First-principles data

Q: What does r2SCAN give for tetragonal Mn<sub>2</sub>Co<sub>3</sub>IrAl<sub>2</sub> (space group #115)?
A: The formation energy is -0.47 eV/atom.

Q: What does r2SCAN give for monoclinic CaLa<sub>2</sub>YS<sub>4</sub> (space group #10)?
A: The mean Bader basin volume (Ca) is 13.1 Å³, the mean Bader basin volume (La) is 22.9 Å³, the mean Bader basin volume (Y) is 15.5 Å³ and the mean Bader basin volume (S) is 28.8 Å³.

Task: estimate the r2SCAN result for hexagonal Ti<sub>4</sub>AlC<sub>2</sub>Se (space group #187).
Answer: volume 13.7 Å³/atom

Task: estimate the r2SCAN result for orthorhombic Ba<sub>3</sub>P<sub>3</sub>O<sub>10</sub>Cl (space group #29).
Answer: distance to the next valence band 0.00 eV

Q: What does r2SCAN+rVV10 give for monoclinic Be(BH<sub>4</sub>)<sub>2</sub> (space group #15)?
A: The electron effective mass is 1.10 m_e.

Q: What does HSE06 give for AgTeO4 (space group P21/c)?
A: The calculated least direct gap is 1.65 eV and the calculated band gap with spin-orbit coupling is 1.55 eV.

Task: estimate the r2SCAN result for hexagonal RaTiGe<sub>3</sub>O<sub>9</sub> (space group #188).
Answer: mean Bader basin volume (Ra) 30.5 Å³, mean Bader basin volume (Ti) 6.7 Å³, mean Bader basin volume (Ge) 7.9 Å³ and mean Bader basin volume (O) 15.9 Å³

Q: What does r2SCAN+U give for trigonal BaCaNiF<sub>6</sub> (space group #163)?
A: The calculated least direct gap is 5.51 eV.